First-principles data

Cu4ScInAl2S4Se4 (C2) by GGA-PBEsol -> mean atomic volume 20.9 Å³ per atom
Mg2YAu2 (I4/mmm) by GGA-PBEsol -> mean atomic volume 20.9 Å³ per atom
Ti4GaC2S (P-6m2) by PET-OMAD-S (machine-learned potential) -> mean atomic volume 12.7 Å³ per atom
Y2Pd2Cu3 (C2/m) by GGA-PBEsol -> mean atomic volume 17.1 Å³ per atom